When an ordered monolayer of the amine C10H6F17N (R-NH2 → RNH2*, R = 1H,1H,2H,2H-perfluorodecyl) on bare tetragonal SrTiO3(001), TiO2-ended (1.65 molecules per nm², 1 per cell) is calculated with rev-vdW-DF2 (remark: this kind of calculation missed its lab check; such tilts were far too large), the angle between the chain axis and the surface normal is 67 deg. When an ordered monolayer of the aminosilane C8H21NSi (O-H* + R-SiMe2(NMe2) → O-SiMe2R* + HNMe2, R = butyl) on hydroxylated monoclinic HfO2(-111), with 2.3 terminal OH and 2.3 bridging OH per nm² (2.29 molecules per nm², 1 per cell) is calculated with rev-vdW-DF2 (remark: this kind of calculation missed its lab check; such tilts were far too large), the angle between the chain axis and the surface normal is 64 deg. We ran rev-vdW-DF2 on an ordered monolayer of the carboxylic acid C5H10O2 (R-COOH → RCOO* + H*, R = butyl, H* on a surface anion) on pristine (010) surface of β-Ga2O3 (1.46 molecules per nm², 1 per cell) (remark: this kind of calculation missed its lab check; such tilts were far too large) and found that its angle between the chain axis and the surface normal is 99 deg. We ran rev-vdW-DF2 on an ordered monolayer of the sulfonic acid C8H18O3S (R-SO3H → RSO3* + ½ H2, R = octyl) on bare Rh(111) (3.22 molecules per nm², 1 per cell) (remark: this kind of calculation missed its lab check; such tilts were far too large) and found that its angle between the chain axis and the surface normal is 52 deg. When an ordered monolayer of the carboxylic acid C13H23F3O2 (R-COOH → RCOO* + H*, R = 12,12,12-trifluorododecyl, H* on a surface anion) on pristine (110) surface of rutile TiO2 (2.61 molecules per nm², 1 per cell) is calculated with rev-vdW-DF2 (remark: this kind of calculation missed its lab check; sensitive to the slab's thickness; such tilts were far too large), the angle between the chain axis and the surface normal is 63 deg. We ran rev-vdW-DF2 on an ordered monolayer of the silanetriol C10H7F17O3Si (O-H* + R-Si(OH)3 → O-Si(OH)2R* + H2O, R = 1H,1H,2H,2H-perfluorodecyl) on α-quartz SiO2(10-10) with 7.6 vicinal silanols per nm² (3.82 molecules per nm², 1 per cell) (remark: this kind of calculation missed its lab check; such tilts were far too large; the silanes aren't cross-linked) and found that its angle between the chain axis and the surface normal is 17 deg. We ran rev-vdW-DF2 on an ordered monolayer of the thiol C6HF5S (R-SH → RS* + H*, R = pentafluorophenyl, H* on a surface anion) on bare wurtzite ZnO(10-10) (2.98 molecules per nm², 1 per cell) (remark: this kind of calculation missed its lab check; such tilts were far too large) and found that its angle between the chain axis and the surface normal is 43 deg. When an ordered monolayer of the carboxylic acid C7H5F9O2 (R-COOH → RCOO* + ½ H2, R = 1H,1H,2H,2H-perfluorohexyl) on pristine W(110) (2.83 molecules per nm², 1 per cell) is calculated with rev-vdW-DF2 (remark: this kind of calculation missed its lab check; such tilts were far too large; a carboxylate has bent over, and binds through its carbon too), the angle between the chain axis and the surface normal is 53 deg. When an ordered monolayer of the carboxylic acid C13H23F3O2 (R-COOH → RCOO* + ½ H2, R = 12,12,12-trifluorododecyl) on clean NiAl(110) surface (4.33 molecules per nm², 1 per cell) is calculated with rev-vdW-DF2 (remark: this kind of calculation missed its lab check; such tilts were far too large), the angle between the chain axis and the surface normal is 39 deg. When an ordered monolayer of the sulfonic acid C10H5F17O3S (R-SO3H → RSO3* + ½ H2, R = 1H,1H,2H,2H-perfluorodecyl) on pristine Co(0001) (3.17 molecules per nm², 1 per cell) is calculated with rev-vdW-DF2 (remark: this kind of calculation missed its lab check; such tilts were far too large), the angle between the chain axis and the surface normal is 40 deg. When an ordered monolayer of the carboxylic acid C11H5F17O2 (R-COOH → RCOO* + ½ H2, R = 1H,1H,2H,2H-perfluorodecyl) on bare Al(111) (2.42 molecules per nm², 1 per cell) is calculated with rev-vdW-DF2 (remark: this kind of calculation missed its lab check; such tilts were far too large), the angle between the chain axis and the surface normal is 54 deg. We ran rev-vdW-DF2 on an ordered monolayer of the phosphonic acid C8H19O3P (R-PO(OH)2 → RPO3H* + ½ H2, R = octyl) on pristine Ti(0001) (4.49 molecules per nm², 1 per cell) (remark: this kind of calculation missed its lab check; r2SCAN+rVV10's magnetism here may be an artefact; such tilts were far too large; without spin, though the layer may be magnetic) and found that its angle between the chain axis and the surface normal is 36 deg. We ran rev-vdW-DF2 on an ordered monolayer of the phosphonic acid C6H6F9O3P (R-PO(OH)2 → RPO3H* + H*, R = 1H,1H,2H,2H-perfluorohexyl, H* on a surface anion) on pristine (110) surface of rutile SnO2 (2.33 molecules per nm², 1 per cell) (remark: this kind of calculation missed its lab check; sensitive to the slab's thickness; such tilts were far too large; protons moved, so the layer isn't quite the equation's product) and found that its angle between the chain axis and the surface normal is 62 deg. When an ordered monolayer of the sulfonic acid C10H5F17O3S (R-SO3H → RSO3* + ½ H2, R = 1H,1H,2H,2H-perfluorodecyl) on pristine Cu(100) (3.16 molecules per nm², 1 per cell) is calculated with rev-vdW-DF2 (remark: this kind of calculation missed its lab check; such tilts were far too large), the angle between the chain axis and the surface normal is 42 deg. When an ordered monolayer of the phosphonic acid C12H24F3O3P (R-PO(OH)2 → RPO3H* + ½ H2, R = 12,12,12-trifluorododecyl) on pristine Pt(111) (5 molecules per nm², 1 per cell) is calculated with rev-vdW-DF2 (remark: this kind of calculation missed its lab check; such tilts were far too large; includes a rearrangement of the surface), the angle between the chain axis and the surface normal is 31 deg. When an ordered monolayer of the phosphonic acid C8H19O3P (R-PO(OH)2 → RPO3H* + ½ H2, R = octyl) on clean RuAl(110) surface (3.99 molecules per nm², 1 per cell) is calculated with rev-vdW-DF2 (remark: this kind of calculation missed its lab check; r2SCAN+rVV10's magnetism here may be an artefact; such tilts were far too large), the angle between the chain axis and the surface normal is 48 deg.